According to r2SCAN meta-GGA, KNaSe [Pnma] has a bandgap (r2SCAN, SOC not included) of 2.81 eV. At the r²SCAN+rVV10 level, CsErNb6Br18 [P-31c] shows a magnitude of C<sub>Q</sub>(Nb) of 20.8 MHz and a highest Nb NQR frequency of 3.46 MHz.